First-principles data

HSE predicts that MoVPt$_2$Te$_8$ (space group P2) (remark: doubtful) has a calculated band gap of 0.00 eV.

HSE predicts that Sc$_6$SeTe$_8$ (space group P3m1) ((0001)-plane biaxial strain: -1%) has a calculated band gap of 0.97 eV.

HSE gives RbMgLiTe$_2$ (space group I-4m2) a calculated band gap of 3.09 eV.

Experimentally, Cr2N (P-31m) has a band gap of 0 eV (metallic, no gap). HISS predicts that Cr2N (space group P42/mnm) has a calculated band gap of 0.00 eV.

mBEEF gives Co$_3$CuNi$_4$ (space group P4/mmm) (same cell size and shape as Co$_3$CuAl$_4$) a calculated band gap of 0.00 eV.

PBEsol+DMFT predicts that NiTa$_2$Cl$_{12}$ (space group P-1) (under uniaxial strain of -1.2% in the [100] direction) has a calculated band gap of 2.75 eV.

LAK predicts that SrCaS2O8 (space group R-3) (+1.6% uniaxial strain along [0001], other dimensions held) has a calculated band gap of 6.73 eV.

r2SCAN+rVV10 gives Be$_2$Zn$_5$S$_7$ (space group R3m) ((0001)-plane biaxial strain: +3%) a calculated band gap of 3.06 eV.

Experimentally, Kr (solid) at ambient pressure has a band gap of 11.6 eV (direct). r²SCAN predicts that Kr (space group Fm-3m) (at 8 GPa) has a calculated band gap of 8.70 eV.

r2SCANh gives CH$_4$ (space group I-43m) a calculated band gap of 9.28 eV.

In the lab, unstrained SrNi2P2 (phase not stated) shows a band gap of 0 eV (a metal, no gap). HSE gives SrNi$_2$P$_2$ (space group I4/mmm) ((110)-plane biaxial strain: -1.2%) a calculated band gap of 0.00 eV.

DD-r2SCANH gives LuAlH6 (space group R-3m) (at 2 GPa) a calculated band gap of 3.32 eV.

HSE06+D3(BJ) gives InGaSTe (space group R3m) a calculated band gap of 1.36 eV.

HSE gives SrBi$_2$SnO$_6$ (space group R3) ((10-10) plane strained biaxially by -2.4%, remaining dimensions unchanged) (remark: doubtful: the cells may differ in a second way, such as a distortion that only some of them made, so their differences needn't come from the stated change) a calculated band gap of 4.08 eV.

When unstrained SrCu2GeS4 (trigonal) is measured, the band gap is 2.8 eV. GGA-PBEsol predicts that SrCu2GeS4 (space group P3221) (+4.5% uniaxial strain along [11-20]) has a calculated band gap of 0.94 eV.

When unstrained Sn (α (gray tin), Fd-3m) is measured, the band gap is 0.0 eV (zero-gap). WC predicts that diamond cubic Sn ([001], [110] shear strain component = +3%) has a calculated band gap of 0.00 eV.